{"formula": "hydroxylated anatase TiO2(001) with 4.7 × 10¹⁴ terminal OH cm⁻² and 0.8 × 10¹⁴ adsorbed HF cm⁻²", "case": "A = 1.28 nm² per surface cell", "xc": "r²SCAN+rVV10", "remark": "a rebuilt layer, which a real surface needn't reach", "highest occupied level of the slab's upper half (relative to vacuum) [eV]": -7.81, "lowest unoccupied level of the slab's upper half (relative to vacuum) [eV]": -4.98}
{"formula": "amorphous HfO2 with an initial OH coverage of 6.7 nm⁻², after substitution of 5.0 OH/nm² by F", "case": "A = 1.20 nm² per surface cell", "xc": "HSE06//r²SCAN+rVV10", "remark": "a rebuilt layer, which a real surface needn't reach; one patch of a glass that a learned potential made", "highest occupied level of the slab's upper half (relative to vacuum) [eV]": -7.83, "lowest unoccupied level of the slab's upper half (relative to vacuum) [eV]": -2.22}
{"formula": "bare AlN(10-10) following hydrogen adsorption, 8.6 × 10¹⁴ cm⁻² H added", "case": "A = 0.93 nm² per surface cell", "xc": "r²SCAN+rVV10", "highest occupied level of the slab's upper half (relative to vacuum) [eV]": -6.79, "lowest unoccupied level of the slab's upper half (relative to vacuum) [eV]": -2.43}
{"formula": "Si0.5Ge0.5(100), with OH on each dimer's Si and H on its Ge, on alternate sides of the row, after replacing 1.6 OH per nm² by F", "case": "A = 1.23 nm² per surface cell", "xc": "HSE06//r²SCAN+rVV10", "remark": "one random arrangement of the alloy; r2SCAN+rVV10 missed its lab check on level shifts", "highest occupied level of the slab's upper half (relative to vacuum) [eV]": -5.43, "lowest unoccupied level of the slab's upper half (relative to vacuum) [eV]": -3.71}
{"formula": "Si(111) with one Cl on every top Si atom after Cl→F exchange of 0.9 per nm²", "case": "A = 1.15 nm² per surface cell", "xc": "HSE06//r²SCAN+rVV10", "remark": "r2SCAN+rVV10 missed its lab check on level shifts", "highest occupied level of the slab's upper half (relative to vacuum) [eV]": -6.33, "lowest unoccupied level of the slab's upper half (relative to vacuum) [eV]": -4.70}
{"formula": "fluorinated rutile SnO2(110) (4.7 terminal F/nm², 4.7 bridging F/nm²) after replacement of 4.7 O/nm² with 2 F each", "case": "A = 1.29 nm² per surface cell", "xc": "r²SCAN+rVV10", "remark": "a rebuilt layer, which a real surface needn't reach; sensitive to the slab's thickness", "highest occupied level of the slab's upper half (relative to vacuum) [eV]": -10.56, "lowest unoccupied level of the slab's upper half (relative to vacuum) [eV]": -8.43}
{"formula": "initially bare bixbyite In2O3(111) surface after replacement of 1.7 O/nm² with Br (2 Br per O replaced)", "case": "A = 1.78 nm² per surface cell", "xc": "r²SCAN+rVV10", "highest occupied level of the slab's upper half (relative to vacuum) [eV]": -7.41, "lowest unoccupied level of the slab's upper half (relative to vacuum) [eV]": -5.48}
{"formula": "β-Si3N4(0001) with 6.0 OH and 6.0 NH per nm², after replacing 6.0 OH per nm² by Cl", "case": "1.50 nm² cell", "xc": "r²SCAN+rVV10", "remark": "the starting surface has a lower form", "highest occupied level of the slab's upper half (relative to vacuum) [eV]": -6.45, "lowest unoccupied level of the slab's upper half (relative to vacuum) [eV]": -1.09}
{"formula": "(0001)-oriented α-quartz SiO2 taken from a bare surface of siloxane bridges to a loading of 1.4 adsorbed HCl per nm²", "case": "A = 1.44 nm² per surface cell", "xc": "HSE06//r²SCAN+rVV10", "remark": "a rebuilt layer, which a real surface needn't reach", "highest occupied level of the slab's upper half (relative to vacuum) [eV]": -9.27, "lowest unoccupied level of the slab's upper half (relative to vacuum) [eV]": -1.28}
{"formula": "N-covered Ge(100) at 3.1 N atoms/nm², starting from the clean p(2×2) buckled-dimer surface", "case": "A = 1.28 nm² per surface cell", "xc": "HSE06//r²SCAN+rVV10", "remark": "a rebuilt layer, which a real surface needn't reach; r2SCAN+rVV10 missed its lab check on level shifts", "highest occupied level of the slab's upper half (relative to vacuum) [eV]": -4.97, "lowest unoccupied level of the slab's upper half (relative to vacuum) [eV]": -4.05}
{"formula": "GaN(0001) (0.75 ML OH and 0.25 ML H2O filling the Ga top sites) + 5.7 HCl adsorbed per nm²", "case": "A = 1.05 nm² per surface cell", "xc": "HSE06//r²SCAN+rVV10", "remark": "a rebuilt layer, which a real surface needn't reach; the polar slab has an unscreened field; the starting surface has a lower form", "highest occupied level of the slab's upper half (relative to vacuum) [eV]": -7.92, "lowest unoccupied level of the slab's upper half (relative to vacuum) [eV]": -3.56}
{"formula": "rearranged bare (010) surface of β-Ga2O3 after fluorine replaces 7.3 oxygen atoms per square nanometer in a ratio of 2 F to one O", "case": "A = 1.37 nm² per surface cell", "xc": "r²SCAN+rVV10", "remark": "a rebuilt layer, which a real surface needn't reach", "highest occupied level of the slab's upper half (relative to vacuum) [eV]": -8.88, "lowest unoccupied level of the slab's upper half (relative to vacuum) [eV]": -4.37}